Simulation summary

crystal; method; d_min(Ir-Ir) [Å]
Σ39 (752)[-111] symmetric tilt grain boundary in fcc Ir; r2SCAN; 2.44